{"formula": "4H-SiC", "sg": "P63mc", "case": "Be on Si's site next to Cl on C's site, 4H polytype, charge 0, spin 1/2, on the hexagonal site of C and the quasi-cubic site of Si, about C1 symmetry, nucleus: Cl with 3 Si at 2.21 to 2.50 Å and 1 Be at 2.23 Å, part of the defect, 2.5 Å from the atom with the most spin", "xc": "HSE", "Voronoi spin population of the atom [electrons]": 0.020, "s-projected spin magnetization within the atom's PAW sphere [electrons]": 0.005, "integrated p spin density inside the atomic PAW sphere [electrons]": 0.007, "d-orbital spin population in the atom's PAW sphere [electrons]": 0.002}
{"formula": "monoclinic HfO2", "sg": "P21/c", "case": "Vac(Hf)-W(Hf) pair, charge -1, spin 1/2, about C1 symmetry, nucleus: Hf with 7 O at 2.04 to 2.24 Å, 2.22 Å from the atom with the most spin", "xc": "r²SCAN on HSE06 geometries", "remark": "this charge is never the stable one", "Voronoi spin population of the atom [electrons]": -0.010}
{"formula": "Si", "case": "Li(i)-Au(Si) pair, charge -1, spin 1/2, about C1 symmetry, nucleus: Au with 4 Si at 2.35 to 2.44 Å and 1 Li at 2.44 Å, part of the defect, 2.44 Å from the atom with the most spin", "xc": "DD-PBE0 on HSE06 geometries", "Voronoi spin population of the atom [electrons]": 0.176}